Computed values

Within DFT-r2SCAN, monoclinic Ag3MgBa3 [C2/m] is found to have an elastic constant (C44) of 13.0 GPa, an elastic constant (C55) of 12.0 GPa, an elastic constant (C66) of 14.0 GPa, an elastic constant (C15) of -1.7 GPa, an elastic constant (C25) of 0.5 GPa and an elastic constant (C35) of -2.1 GPa.